Calculated properties

We ran r²SCAN on the Zn-vacancy pair (Zn_Ga–V_Ga) in cubic GaAs (at the global minimum of its migration energy profile) (remark: the pair may not be bound; a rival form or path lies close; this method missed its lab check) and found that its P_min (q = -4, E_F at VBM), lowest principal value of the elastic dipole tensor P_ij (P > 0 for expansion) is -5.6 eV, its middle of the three eigenvalues of the elastic dipole P, charge state q = -4, Fermi level pinned at the VBM, P > 0 for expansion is -5.0 eV and its highest elastic dipole principal value for the defect with charge -4, Fermi level at the top of the valence band (expansion positive) is -4.8 eV.
We ran r²SCAN on Pt at the C position (Pt_C) in C1 Hf1 in Fm-3m and found that its Pt Bader charge is -1.46 e, its magnetic moment on the Pt atom is 0 Bohr magnetons, its defect relaxation volume is 17.0 Å^3 and its d_min(Pt-Hf) is 2.53 Å.
We ran r²SCAN on an O atom (bonded to 1 In and 2 Zn; to 2 In and 2 Zn without the defect; 2.56 Å from the defect) at an O vacancy with two H 4.1 and 4.2 Å away (charge 0; as two H on metals; the missing O was bonded to 4 In; the metals nearest to the vacant site are In at 2.3 Å, In at 2.6 Å, In at 2.6 Å, In at 2.8 Å and Zn at 3.0 Å) in amorphous In-Zn-O with In:Zn = 1:2 (remark: not checked against measurements; a learned potential made the glass; with the core hole its sign may differ) and found that its initial-state O 1s core-level binding energy shift relative to the O average in the defect-free film is -0.40 eV and its O 1s binding energy shift without final-state effects, relative to the same atom in the absence of the defect is -0.43 eV.
When the gas-phase dissociative ionization e⁻ + InCl2(iPr-amd) → InCl2⁺ + iPr-amd + 2 e⁻ (iPr-amd: N,N'-diisopropylacetamidinato) is calculated with PBE0-D3(BJ)//ωB97X-D3(BJ) (remark: not checked against measurements), the thermochemical threshold E_th(0 K) is 11.67 eV.
When a Ga atom (bonded to 4 O; 3.13 Å from the defect) at an O vacancy (charge +2; the missing O was bonded to 1 In and 1 Ga; nearest metals In at 2.3 Å, Zn at 2.9 Å, Ga at 3.1 Å, In at 3.2 Å and In at 3.3 Å) in a-InGaZnO4 obtained at a quenching rate of 3 K ps⁻¹ is calculated with HSE06 on r2SCAN geometries (remark: such values missed their lab check; a learned potential made the glass; includes a lasting rearrangement of the glass), the gallium-71 quadrupolar coupling C_Q is 22.7 MHz.
We ran r2SCAN+rVV10 on rev-vdW-DF2 geometries on an ordered monolayer of the carboxylic acid C8H8O2 (R-COOH → RCOO* + ½ H2, R = benzyl) on clean tantalum (110) surface (coverage 4.35 molecules nm⁻², 2 per surface cell) (remark: not checked against measurements) and found that its bare-substrate work function is 5.00 eV.
We ran r2SCAN+rVV10 on the 8-cation-layer unsupported (100) slab of anatase TiO2 (space group I41/amd) (2×1 lateral cell, per face 2 × 3 O taken out and 2 × 2 N put in their place, per 72 Å² cell) (remark: not checked against measurements; the k-mesh can miss a band edge) and found that its electron affinity E_vac − E_C (bulk E_C, avg. of both faces) is 4.21 eV.
When Mn at the Si position (Mn_Si) in sinoite (Si2N2O) (charge -1, spin 2, about C1 symmetry, nucleus: Si with 1 O at 1.64 Å and 3 N at 1.68 to 1.74 Å, 3.16 Å from the atom with the most spin) is calculated with HSE06 (remark: the isotropic part lacks core polarization), the smallest-magnitude principal value of the ²⁹Si hyperfine tensor is -3.58 MHz, the middle principal silicon-29 HFC value by magnitude is -3.79 MHz and the silicon-29 hyperfine interaction along the principal axis of strongest coupling is -5.45 MHz.
When the ligand transfer F* + SOCl2 → Cl* + SOFCl, which hands Cl to a top Al atom (originally bonded to 4 F and 2 O) on amorphous AlOF (1.39 nm² cell) is calculated with transition-state theory on rev-vdW-DF2//r2SCAN+rVV10 (remark: r2SCAN+rVV10 missed its lab check on barriers; a higher saddle may lie on the way; a lower path may exist; one site of one small amorphous model; the barrier may be largely the molecule's release from another site; the starting site has a lower form), the log10 of the reaction rate per free site (s⁻¹) from the gas at 1 Torr and 150 °C is -7.2, the log10 of the reaction rate per free site (s⁻¹) from the gas at 1 Torr and 250 °C is -5.8, the log10 of the reaction rate per free site (s⁻¹) from the gas at 1 Torr and 350 °C is -4.9, the log10 of the rate constant (s⁻¹) from the adsorbed state at 150 °C is -2.4, the log10 of the rate constant (s⁻¹) from the adsorbed state at 250 °C is 0.4 and the log10 of the rate constant (s⁻¹) from the adsorbed state at 350 °C is 2.4.
We ran PBEsol on rescaled r2SCAN geometries on a free-standing 0.87 nm diameter [0001] nanowire of TaSi2 in P6222 (27 atoms per repeat, as Ta9Si18, 300 K, current along the wire) (remark: not checked against measurements; partly reconstructed from the ideal cut) and found that its ballistic conductance G_b is 1.84 G₀, its specific ballistic conductance G_b/A is 0.241 ×10¹⁵ S/m², its (G_bal/A)/(G_bal/A)_bulk is 0.700, its conductivity normalised by its bulk value at the same constant τ is 0.181 and its majority-spin fraction of the ballistic conductance is 55 %.
When interstitial Li at the C core of the 30° Shockley partial in C1 Si1 in F-43m (Burgers vector 1/6⟨112⟩, line along ⟨110⟩, glide plane (111), core structure: glide set, with its core atoms paired along the line, one defect per 12.3 Å of line) is calculated with r²SCAN, the Li nearest-neighbour distance at the dislocation core (q = +1) is 2.15 Å, the net atomic charge of Li at the dislocation core from Löwdin population analysis, charge state +1 is 0.80 e, the core-centre distance of the minimum-energy site, charge +1 is 0.7 Å and the excess Voronoi volume of its most stable site in the clean dislocation core, for charge state +1 is 1.6 %.
When the Zr-vacancy pair (Zr_Ga–V_Ga) in beta-Ga2O3 in C2/m (on two Ga sites with 4 and 6 O neighbours (mean bond lengths 1.84 and 2.00 Å, respectively), total moment 1 μB at q = -1 and 0 μB at q = -2, metastable geometry at q = -1 and -2) is calculated with DD-r2SCAN (remark: one charge is never the lowest (negative U); such values missed their lab check), the FWHM at 0 K of the luminescence from electron capture by a centre of charge -1 is 0.59 eV.
When an intermediate of the gas-phase ligand exchange Ir(CH3)F5 + Al(CH3)3 → Ir(CH3)2F4 + Al(CH3)2F (quartet, whose only reacting bonds are the old Ir-F and the new Al-F) is calculated with ωB97X-D3(BJ), the d(Al–F) for the bond formed by the reaction is 1.78 Å and the Al-F Mayer bond order (bond formed by the reaction) is 0.70.
We ran r2SCAN+rVV10 on the reaction O-Si(NMe2)3* + H2O → O-Si(NMe2)2(OH)* + HNMe2 (co-reactant's ligand exchange; following O-H* + Si(NMe2)4 → O-Si(NMe2)3* + HNMe2; the grafted Si is bonded to one O of the surface) on (101) face of α-cristobalite (SiO2) bearing 4.9 single silanols (≡Si–OH) per square nanometre (simulation cell of area 1.63 nm²) and found that its change in zero-point energy from the adsorbed initial state to the transition state is 0.00 eV, its ZPE correction to the TS energy (relative to separated reactants) is 0.10 eV, its ZPE correction to E_ads (before reaction) is 0.10 eV and its change in zero-point energy from isolated reactants to isolated products is 0.08 eV.
We ran r2SCAN ΔSCF on r2SCAN+rVV10 geometries on a C atom (bonded to H, 2 C and Co; one of 3 alike) of intact adsorbed CoCp2 on bare Mo(110) surface (adsorbate coverage of 0.89 per nm²) (remark: not checked against measurements; partly dissociated, with a bond stretched by over 18%) and found that its work-function-corrected C 1s binding energy shift vs. C with 4 bonded H neighbours in CH4 vapour (Φ of the adsorbate-free surface added) is -2.16 eV, its C 1s binding-energy shift excluding final-state relaxation, with the pre-adsorption surface work function added (reference: C bonded to 4 H in gas-phase CH4) is 2.03 eV and its final-state (FS) term of the C 1s CLS (ref. C bound to 4 H in CH4 gas, adsorbate-free surface WF added) is -4.19 eV.
When the gas-phase ligand exchange WH3Br2 + AlH3 → WH4Br + AlH2Br is calculated with collision-limit rate theory on CCSD(T)//ωB97X-D3(BJ) (remark: not checked against measurements; no saddle was found, and the real rate may be far lower; the pair may be trapped as a complex; strong spin-orbit coupling is left out), the log10 k_∞ at 100 °C (upper limit, k_∞ in cm³ molecule⁻¹ s⁻¹) is -9.5, the log10 k_∞ at 200 °C (upper limit, k_∞ in cm³ molecule⁻¹ s⁻¹) is -9.4, the log10 k_∞ at 300 °C (upper limit, k_∞ in cm³ molecule⁻¹ s⁻¹) is -9.3 and the log10 k_∞ at 400 °C (upper limit, k_∞ in cm³ molecule⁻¹ s⁻¹) is -9.3.
When an O dangling bond (backed by one Si) with added F near the interface of SiO2 on Si(001) (model 2) (within non-crystalline SiO2, 3.8 Å from interface no. 2) is calculated with r²SCAN (remark: one site in one model; one charge is only metastable; a lower structure may be missing; the passivant doesn't stay bonded at the defect; the defect moves or rebonds away from this site; its depth differs with its charge; the same calculation in HSE06 missed its lab check), the (-1/-2) charge transition level above the Si VBM is 1.04 eV.
When OH adsorbed at the bare (110) facet of GaP (0.80 intact molecules per nm²) is calculated with r2SCAN+rVV10, the shortest bond from adsorbate O to surface Ga is 1.80 Å and the largest change in O-H bond length on adsorption is -0.009 Å.
We ran r2SCAN+rVV10 on wurtzite-type GaN with magnesium substituted on 16.7% and zirconium on 16.7% of the cation sites (film orientation (0001), biaxial strain 0%, one Ga32Mg8Zr8N48 SQS, switching path: uniform, via layered hexagonal) (remark: not checked against measurements) and found that its activation barrier for ferroelectric switching is 334.1 meV per formula unit, its energy of the polarization-reversed state with respect to the starting state, for a fixed dopant arrangement is -1.3 meV per formula unit and its switched charge density along c divided by two (P_s) is 118.8 μC/cm².
When the band of the bend of SiH bonded to three Si (4 modes per cell) beside the reacting site before the step Ga(CH3)3(g) → Ga(CH3)2* + CH3* (at two bonded surface atoms (bare Si and bare Si)) on otherwise H-covered Si(110) (1.3 nm² cell) is calculated with PBEsol (remark: not checked against measurements), the surface-normal component of the infrared intensity per cell is 1.3 km/mol.
When an O atom (bonded to 1 Ga at 1.83 Å, 1 Zn at 1.84 Å and 1 In at 2.16 Å; 3.7 Å from the defect's centre; 1.8 Å into the amorphous In3GaZn2O8 from the interface) at an In vacancy with added H (charge 0; 1.7 Å into the amorphous In3GaZn2O8 from the interface) in a stack of non-crystalline Al2O3 layer over a non-crystalline In3GaZn2O8 underlayer is calculated with PBEsol ΔSCF on HSE06 geometries (remark: atoms' shifts narrowly missed their lab check; one small model of the interface), the E_B − ⟨E_B⟩ for O 1s (average taken inside the amorphous In3GaZn2O8 without the defect) is -0.56 eV, the initial-state (IS) core-level shift ΔE_IS of O 1s, with the mean binding energy inside the defect-free amorphous In3GaZn2O8 taken as zero is -0.93 eV and the core-hole relaxation contribution to the O 1s chemical shift vs. the defect-free a-In3GaZn2O8 interior average is 0.37 eV.
When a native Al interstitial (Al_i) in α-Al2O3 (M_tot = 0 μ_B at q = +1, M_tot = 1 μ_B at q = 0, metastable state at q = +1) is calculated with HSE06, the (+/0) charge transition level above the VBM is 7.06 eV and the (+/0) charge transition level below the CBM is 1.05 eV.
We ran RPBE//rev-vdW-DF2 on the reaction AlClF2* → AlF2* + Cl* on Al-terminated Ni2Al3(10-11) and found that its E_a from the adsorbed reactant is 0.44 eV and its transition-state energy referenced to the vapor-phase reactant is -1.57 eV.
We ran r2SCAN+rVV10 on one Ar atom in amorphous SnO2 (at one cell's bottleneck, in a ring of 5 Sn and 5 O atoms, centred 1.59 Å from the nearest atom of the undisturbed glass, closest contact Ar to O 2.43 Å, at the transition state) (remark: a learned potential made the glass; bonds of the glass change; a lower path may be missing) and found that its maximum guest harmonic frequency in the frozen-host approximation is 340 cm⁻¹ and its 2nd highest guest harmonic frequency in the frozen-host approximation is 230 cm⁻¹.